tetragonal ordered Ti0.25Hf0.25Zr0.5 (No. 123) by PET-OMat-S (machine-learned potential) → bulk modulus B 82 GPa
Pt2Ga2Al (P-3m1) by PET-OMat-S (machine-learned potential) → bulk modulus B 135 GPa
TaV3Pt4Al4 (P-43m) by PET-OMat-S (machine-learned potential) → bulk modulus B 147 GPa
tetragonal Mo2V3 (No. 139) by DFT-PBEsol → bulk modulus B 231 GPa